Crystal	Symmetry	Case	Functional	Remark	Result
rhombohedral Au3 Co3 Sn2	R-3m	-	PBEsol	-	net magnetic moment 0.44 μB per atom
orthorhombic C1 N1 Ta1 W1	Pmn2₁	-	r2SCAN	doubtful: it includes the strain energy of another functional's geometry	formation energy -0.70 eV per atom
CdTeMoO6	-	sheet, +3% uniaxial strain in its plane, at right angles to a shortest lattice vector, other dimensions held	PBE0@PBE	-	theoretical smallest direct gap 5.603 eV
ZrSi5C3Ge3	Pm	at 16 GPa	PBEsol	-	density 5.063 g/cm³; mean distance to the nearest neighbour 2.009 Å; shortest distance from Ge to its first shell of neighbours 2.380 Å; longest distance from Ge to its first shell of neighbours 2.958 Å; change in volume -13.42 %